{"formula": "a-HfO2/a-InGaZn4O7 interface with a nearby oxygen vacancy", "case": "4.0 Å into the amorphous InGaZn4O7 from interface 2, at a site bonded to 1 Ga + 2 Zn", "xc": "HSE06", "remark": "one site in one model; one charge is only metastable; the glass itself may hold the carrier; includes a wider rearrangement of the stack; not converged with the cell's size; a lower structure may be missing; this method missed its lab check", "(+2/+1) charge transition level above the VBM of amorphous InGaZn4O7 [eV]": 3.21, "E_C − E_t (+2/+1, a-InGaZn4O7) [eV]": -0.73, "(+2/+1) charge transition level above the VBM of amorphous HfO2 [eV]": 3.23, "E_C − E_t (+2/+1, a-HfO2) [eV]": 2.32, "(+2/0) charge transition level above the VBM of amorphous InGaZn4O7 [eV]": 2.70, "E_C − E_t (+2/0, a-InGaZn4O7) [eV]": -0.23}
{"formula": "an O vacancy with added S near the interface of amorphous Al2O3 on amorphous InGaZn4O7", "case": "0.2 Å into the amorphous Al2O3 from interface 1", "xc": "r2SCAN", "remark": "one site in one model; one charge is only metastable; the glass itself may hold the carrier; the same calculation in HSE06 missed its lab check", "(+1/0) charge transition level above the VBM of amorphous InGaZn4O7 [eV]": 0.05}